1. (100)-oriented silicon with 13.5 × 10¹⁴ fluorine atoms/cm² added to its bare p(2×2) asymmetric-dimer surface, one impact of a neutral 50 eV Ar atom, incident at 75° from the normal, on a line that passes 1.42 Å from F 0.9 Å above the top and 1.69 Å from F 0.3 Å above the top, slab at 0 K, depths below the host's highest atom, negative above it: r2SCAN molecular dynamics (remark: one trajectory, not a mean) gain in potential energy (at 0.8 fs) -0.02 eV, gain in potential energy (at 5 fs) -0.03 eV, gain in potential energy (at 9.2 fs) 0.00 eV, gain in potential energy (at 13.4 fs) 0.21 eV, gain in potential energy (at 17.6 fs) 0.67 eV, gain in potential energy (at 21.8 fs) 0.91 eV
2. adsorbate-free Pt(111), one impact of a neutral 6.8 eV Xe atom, polar angle of incidence 30°, impact parameters of 0.97 Å and 1.60 Å with respect to two first-layer Pt atoms, surface temperature 0 K, depth counted downward from the top host atom: r2SCAN molecular dynamics (remark: one trajectory, not a mean) gain in potential energy (at 129.1 fs) 2.48 eV, gain in potential energy (at 165.1 fs) 2.05 eV, gain in potential energy (at 195.1 fs) 2.50 eV, gain in potential energy (at 225.1 fs) 2.23 eV, gain in potential energy (at 285.1 fs) 1.90 eV, gain in potential energy (at 315.1 fs) 1.64 eV
3. bare W(100), one impact of a neutral 15 eV He atom, incident along the normal, on a line that passes 0.90 Å from W at the top and 1.31 Å from W 1.5 Å below the top, slab at 0 K, depths below the host's highest atom, negative above it: r2SCAN molecular dynamics (remark: one trajectory, not a mean) gain in potential energy (at 13.7 fs) 4.83 eV, gain in potential energy (at 16.7 fs) 5.52 eV, gain in potential energy (at 22.5 fs) 2.63 eV, gain in potential energy (at 28.3 fs) 2.05 eV, gain in potential energy (at 36 fs) 0.32 eV, gain in potential energy (at 41 fs) 0.23 eV